amorphous InGaZnO_x (In/Ga/Zn molar ratio 1/3/2), O atom (bonded to 1 In, 1 Ga and 2 Zn; 3.53 Å from the defect) at interstitial H (charge +1; as a hydroxyl; nearest metals Ga at 2.4 Å, Zn at 2.5 Å, Zn at 2.8 Å, Zn at 2.9 Å and Zn at 2.9 Å) by r2SCAN meta-GGA (remark: such values missed their lab check; a learned potential made the glass) => quadrupole coupling C_Q of ¹⁷O 2.08 MHz, field-gradient asymmetry η 0.35
SiH3OH adsorbed on Si-terminated tetragonal WSi2(112) by optB88-vdW//rev-vdW-DF2 (remark: the same calculation in rev-vdW-DF2 missed its lab check) => adsorption energy (negative if bound) -0.61 eV, formation energy (against H2O(g), SiH4(g) and H2(g)) -1.29 eV
isolated Cu adatom at an Ti-alloyed B-type step edge on Cu(111) (Ti in alternate edge sites) by DFT (PBEsol) (remark: the same calculation in r2SCAN+rVV10 missed its lab check on barriers; the added element's arrangement is assumed) => hopping barrier on the upper terrace 0.057 eV, hopping barrier along the step's foot 0.667 eV, barrier for descending the step by a hop, from its upper edge 0.486 eV, Ehrlich-Schwoebel barrier by a hop (descent saddle less terrace saddle) 0.229 eV, barrier for descending the step by exchange, from its upper edge 0.039 eV, Ehrlich-Schwoebel barrier by exchange (descent saddle less terrace saddle) -0.218 eV
phosphosilicate glass (P/Si molar ratio 0.125, simulated as Si32P4O74), reaction Si-O + H2O → Si-OH + H-O of one molecule with one Si-O bond, at the bond giving the lowest saddle point located by PBE0-D3(BJ) on r²SCAN+rVV10 geometries (remark: barely checked against measurements; the glass is a bond-switching model; probably about 0.2 eV too low, to judge by coupled cluster on molecules) => activation barrier (from the molecule's lowest state beside the bond) 0.89 eV
V_O near the a-HfO2/a-In2O3 interface, 0.3 Å into the amorphous In2O3 from interface 2, total charge +1, reaction: H in the O vacancy → the vacancy + H on a nearby anion by r²SCAN + transition-state theory with a kT/h prefactor (remark: one path at one site in one model; not checked against measurements) => log10 of the zero-point-corrected forward rate per second (at 125 °C) -3.0, log10 of the zero-point-corrected forward rate per second (at 400 °C) 3.7
4H-carborundum, F–B defect pair (F_i–B_C), 4H polytype, charge +1, spin 1/2, on the quasi-cubic site of C, about Cs symmetry, nucleus: Si with 3 C at 1.87 to 1.90 Å and 1 B at 1.92 Å, 1.92 Å from the atom with the most spin, mean of 2 alike by PBEsol on HSE06 geometries => net spin on the atom (in its Voronoi cell) 0.019 electrons
α-Al2O3 (0001) (hydroxylated, bridging OH: 15.3 nm⁻²), O atom (bonded to C and Ti; accepting 2 H bonds from O; one of 4 alike) of intact adsorbed Ti(OiPr)4, surface coverage 0.73 nm⁻² by HSE06 ΔSCF on r²SCAN+rVV10 geometries (remark: not checked against measurements) => core-level O 1s binding-energy shift (relative to O bonded to C and Ti in gaseous Ti(OiPr)4) -0.75 eV
low-density amorphous structure of InGaZnO4 at 4.75 grams per cubic centimetre, Zn atom (bonded to 4 O at 1.89 to 2.06 Å), quenched sample no. 3, free of defects by LAK on r²SCAN geometries (remark: such values missed their lab check; a learned potential made the glass) => quadrupole coupling C_Q of ⁶⁷Zn 27.6 MHz
isolated system of one neutral niobium atom and one neutral antimony atom, lowest-energy spin-unrestricted solution found by scalar-relativistic MP2 (remark: unlike r2SCAN's) => net number of unpaired spins (2.4 Å apart) 0.00
gas-phase reaction GeH3(OSiMe3) → GeH3 + OSiMe3 by r²SCAN-D4//PBE0-D3(BJ) (remark: not checked against measurements) => bond dissociation enthalpy at 298 K 405.0 kJ/mol
interstitial Al impurity in hydrogenated silicon carbonitride dielectric (amorphous SiCN:H, [H] = 21 at.%), defect charge 0, ensemble average over cells by r²SCAN+rVV10 on r²SCAN geometries (remark: not checked against measurements; the glass is a bond-switching model; the guest binds to a flaw of the glass in some cells; charge or spin leaves the guest in some cells; a lower path may be missing) => barrier to migrate 10 Å from its lowest site 5.42 eV
clean (100)-oriented TiN surface, MoO2Br2 adsorbed on a full inhibitor layer of butanethiol (bound by BuSH → C4H9S* + ½ H2; 5.6 per nm²), less one molecule per cell,, 1.78 nm² of surface per supercell by rev-vdW-DF2//r²SCAN+rVV10 (remark: not checked against measurements; it binds more strongly between the inhibitors; its electronic state is in doubt; the reference layer relaxed to a lower form) => molecular adsorption energy (negative if bound) -0.40 eV